{"compound": "CuAs7PS7Br", "space_group": "P21/c, No. 14", "system": "Br-site Se, on 1 of 4 sublattice sites", "method": "r²SCAN+D4", "net magnetic moment of the simulation cell (spin only) [μ_B]": 1, "maximum site-projected spin moment [μ_B]": 0.154}
{"compound": "IrCo5", "space_group": "P-62m", "system": "(10-10) surface, 3.8 Å film", "method": "PBEsol+DMFT", "maximum long-time d-shell magnetic moment in the paramagnetic phase [μ_B]": 1.537, "largest instantaneous d-shell moment m_inst [μ_B]": 1.863, "mass enhancement factor": 4.368}
{"compound": "ZrTa2NbN4", "space_group": "P4mm, No. 99", "system": "Zr-site Hf, on 1 of 4 sublattice sites", "method": "rev-vdW-DF2", "electronic density of states near the Fermi level (within about 0.4 eV) [states/eV per atom]": 0.390}
{"compound": "Co3Ni2Si5 (110) surface", "space_group": "P4/mmm, No. 123", "system": "7.9 Å slab", "method": "mBEEF", "electron work function [eV]": 4.94}
{"compound": "IrNi3Si4", "space_group": "R3, No. 146", "system": "neutral Ir vacancy, 32 atoms per supercell, pure elements as reference", "method": "AM05", "remark": "doubtful: it includes the strain energy of another functional's geometry", "energy of formation [eV]": 2.20}
{"compound": "Ca2AlO4", "space_group": "I4/mmm, No. 139", "system": "neutral Al vacancy, 35 atoms per supercell", "method": "PBEsol", "electronic density of states near the Fermi level (within about 0.4 eV) [states/eV per atom]": 0.855}
{"compound": "ZrGaSe", "space_group": "P4/nmm, No. 129", "system": "neutral Ga self-interstitial, 24 atoms per supercell", "method": "r2SCAN", "displacement d_max of the most displaced host atom [Å]": 0.256}
{"compound": "ScZrCoGe2", "space_group": "C2/m, No. 12", "system": "Sc-site Ti, 16.7% Ti substitution", "method": "HSE06", "electronic density of states near the Fermi level (within about 0.4 eV) [states/eV per atom]": 0.360}
{"compound": "B2 TiCo", "space_group": "Pm-3m", "system": "Ag substituting for Ti, 6.25% Ag", "method": "r2SCAN", "a [Å]": 2.987, "⟨d_NN⟩ (dopant site, 8-fold coordination) [Å]": 2.693, "atomic volume change ΔΩ/Ω_0 [%]": -0.213}
{"compound": "Rh7Sn", "space_group": "Fm-3m", "system": "Si substituting for Sn, 1 in 4", "method": "PBEsol", "electronic density of states near the Fermi level (within about 0.4 eV) [states/eV per atom]": 1.078}
{"compound": "Cu4ZnAl", "space_group": "C2/m", "system": "(010) surface, 7.0 Å film", "method": "PBEsol", "remark": "doubtful", "electronic density of states near the Fermi level (within about 0.2 eV) [states/eV per atom]": 0.368}
{"compound": "Ba4Te2PS7", "space_group": "P1, No. 1", "system": "dopants close together", "method": "MACE-MPA-0 (machine-learned potential)", "remark": "doubtful: the cells may differ in a second way, such as a distortion that only some of them made, so their differences needn't come from the stated change", "defect–defect interaction energy (negative if attractive) [eV]": -3.398}
{"compound": "HfS2", "space_group": "R-3m, No. 166", "system": "two-dimensional crystal, number of layers: 4", "method": "HSE06+D3", "theoretical direct band gap [eV]": 2.854}
{"compound": "Co2AuSe4", "space_group": "I41/amd, No. 141", "method": "r2SCAN", "a [Å]": 7.206, "cell parameter along the c axis [Å]": 10.19}
{"compound": "Ca2MnI6", "space_group": "P-31m, No. 162", "system": "two-dimensional crystal, thickness 1 layer", "method": "rVV10", "cleaving energy [J/m²]": 0.24}
{"compound": "In4GaP2As3", "space_group": "P1, No. 1", "system": "P-site Sn (next to 1 Ga and 3 In), on 1 of 6 sublattice sites", "method": "PET-OMAD-S+D3(BJ) (machine-learned potential)", "substitutional energy [eV]": 1.38}